With HSE06, we obtain for cadmium incorporated on the palladium sublattice in Ag2PdSn (space group P-6m2, #187) (1 out of 9) a substitutional energy of -0.84 eV.